Compound; Space group; Case; Method; Remark; Magnetization M [μB/atom]
monoclinic Ni5O8; #12; -; DFT-HSE06; not the ground state; 0.31
tetragonal Mn4RhCo3; #139; -; PBEsol+SOC; -; 2.02
Co2Ni; I41/amd; -; DFT-r2SCAN; -; 1.43
InNiO3; Pnma; (100) surface, 10.6 Å film; DFT-PBEsol; doubtful: two programs disagree under PBEsol; 0.07
cubic RhPtNiGa; #216; (110) surface, thickness t = 4.2 Å; DFT-PBEsol; -; 0.29
VMnAl2; -; slab cut parallel to the (110) plane, ~12 Å thick; BEEF-vdW; doubtful; 0.16
tetragonal Sr2NiO3Cl; #129; (100) surface, thickness t = 3.8 Å; HISS; -; 0.14
rhombohedral CrZrCN; #160; (11-20) surface, thickness t = 4.7 Å; DFT-r2SCAN; not the ground state; 0.26
UAsS; I4/mmm; (100) surface, 7.6 Å film; DFT (LDA); -; 0.60
monoclinic NaOsF6; #5; -; optPBE-vdW; -; 0.38
MnNi4Ge; -; slab cut parallel to the (100) plane, thickness t ≈ 11 Å (ordered-cell indices); DFT-PBEsol; -; 0.64
rhombohedral Mn2ZnC; #166; (11-20) surface, thickness t = 4.2 Å; DFT-r2SCAN; -; 1.57
orthorhombic V2FePt3; #65; -; DFT-r2SCAN; not the ground state; 0.48
Ti3Ru; Fm-3m; -; r2SCAN-L; -; 0.68
rhombohedral Zn2PbMnO6; #146; -; DFT-HSE06; -; 0.30
tetragonal TiMnTe8; #89; -; DFT-PBEsol; -; 0.19
rhombohedral RbMoCl6; #166; -; DFT-HSE06; -; 0.12
monoclinic Cr3CoTe8; #12; ultrathin sheet, layer count 2; HSE12s; -; 0.69
tetragonal Fe8Pt; #139; (100) surface, thickness t = 8.6 Å; DFT-PBEsol; -; 2.39
tetragonal GdCoSi3; #107; (100) surface, thickness t = 6.0 Å; DFT-PBEsol; -; 1.40
tetragonal Cr2Rh3; #139; (101) surface, thickness t = 7.8 Å; DFT-r2SCAN; doubtful; 0.41
Fe6Co5Ni; -; slab cut parallel to the (10-10) plane, film thickness ~10 Å, {211}-oriented with respect to the parent cubic axes, Pt in place of the outermost Fe; DFT-HSE06; -; 2.14
monoclinic WNbCr2C3; #8; -; HSEsol; -; 0.48
CoNi4; I4/m; (001) surface, 3.5 Å film; BLYP; -; 0.88